DFT results

With PBE+D3(BJ), we obtain for ReMo2TiS8 in #44 (ε_[100] = -0.5%, uniaxial) a density of states within about 0.4 eV of the Fermi level of 0.187 states/eV per atom, an energy relative to the unstrained cell of 0.337 meV/atom and a uniaxial stress, positive in tension of -1.049 GPa.
Calculations on wurtzite AlP with PBE yield a density of 2.299 g/cm³, a mean distance to the nearest neighbour of 2.384 Å, a lattice constant a of 3.890 Å, a lattice constant c of 6.386 Å and a shortest distance from Al to another atom of 2.384 Å. In experiments on AlP (cubic, F-43m), the density is 2.4 g/cm³ (300 K).
Calculations on Ni2Ru3CoSi3 in #119 with PBEsol yield a volume of 13 Å³ per atom.
Calculations on Ti2HfBa3O9 in #25 (ε_[010] = -1.6%, uniaxial) with PBE (remark: doubtful) yield a hole mass (harmonic mean over directions) of 1.348 m_e.